Simulation summary

Within r2SCAN+rVV10, the reaction Ca-O + H2O → Ca-OH + H-O of one molecule with one Ca-O bond in CaMgSi2O6 (amorphous) (at one 2.24 Å bond picked for a low transition state, with the attacked Ca bonded to 5 O, and the leaving O to 1 Si, 1 Mg and 1 Ca at angles of 99° and 107° to the bond, in the product) (remark: a learned potential made the glass; other bonds change too; the attacked bond doesn't fully break) is found to have a Bader charge of the attacked Ca of 1.61 e, a Bader charge of the leaving O of -1.55 e, a Bader charge of the molecule's O of -1.42 e and a Bader charge of the transferred H of 0.69 e.